Calculated properties

Compound & Space group & Case & Theory & Result \\
\hline
orthorhombic IrPdGe₂ & Pmn2₁, No. 31 & - & PET-OMAD-S (machine-learned potential) & energy of formation -0.45 eV per atom \\
cubic BaSrSi(110) surface & F-43m, No. 216 & thickness t = 5.5 Å & DFT-r2SCAN & mean distance to the nearest neighbour 3.132 Å; distance between the film's outermost nuclei 3.213 Å; shortest distance between two atoms 3.064 Å \\